RPBE//r2SCAN+rVV10 run on α-cristobalite SiO₂(101) surface with 4.9 single silanol groups/nm², reaction O-SiH2(NEt2)* + NH2 → O-SiH(NEt2)* + NH3 (hydrogen abstraction by a radical; following O-H* + SiH2(NEt2)2 → O-SiH2(NEt2)* + HNEt2; the grafted Si is bonded to one O of the surface), lateral cell size 1.63 nm² (remark: not checked against measurements; no other adsorption site was searched) finished: adsorption energy before reaction (negative if bound) = -0.11 eV
PBEsol ΔSCF on r2SCAN+rVV10 geometries run on bare W(110), surface W atom (bonded to 10 W, and to F of the adsorbate; 0.1 Å above the adsorbate-free surface's top heavy atom; one of 3 alike) beside intact adsorbed SiF4, coverage 0.88 per nm² (remark: its lab check passed, but had no case like this; partly dissociated, with a bond stretched by over 18%; at best metastable, as a reacted form is lower) finished: core-level W 4f7/2 binding energy (from the Fermi level, calibrated to one measured line) = 31.52 eV, core-level W 4f7/2 binding-energy shift (relative to the substrate's own line) = 0.12 eV